Task: estimate the PBE0 result for triclinic Sr2Br3F13 (P-1).
Answer: atomic volume 20.4 Å³/atom

Task: estimate the Boltzmann equation in r2SCAN+U result for orthorhombic Hf2MoO6 (Pbcn) (temperature: 300) (remark: without scattering by spins).
Answer: r2SCAN+U direction-averaged lattice thermal conductivity κ_L at 300 K 7.91 W/(m K), κ_lat along the lowest-conductivity axis (T = 300 K, BTE, r²SCAN+U) 6.92 W/(m K) and lattice thermal conductivity anisotropy κ_max/κ_min at 300 K (r2SCAN+U, BTE) 1.32

Task: estimate the HSE06+D3 result for orthorhombic Cu3SbTe2Br2 (Pmma).
Answer: magnetic moment per atom 0.00 μB per atom

Q: What does r2SCAN+rVV10 give for rock-salt InSe (Fm-3m)?
A: The atomic volume is 24.8 Å³/atom.

Q: What does hybrid DFT (HSE06) give for trigonal KNa2CoV2O8 (P-3)?
A: The theoretical bandgap energy is 3.95 eV.

Task: estimate the DFT (r2SCAN) result for orthorhombic LiMnIr6 (Pmmm).
Answer: TDDFT reflectance at 58.4 nm 26.1 %, TDDFT reflectance at 30.4 nm 1.93 %, 1/α at 58.4 nm (TDDFT) 4.2 nm and 1/α at 30.4 nm (TDDFT) 14.3 nm

Q: What does DFT (r2SCAN) give for AgAl2 (Fm-3m)?
A: The magnetic moment per atom is 0.00 μB per atom.

Task: estimate the hybrid DFT (HSE06) result for orthorhombic LiSi2P3 (Cmc21).
Answer: magnetic moment per atom 0.00 μB per atom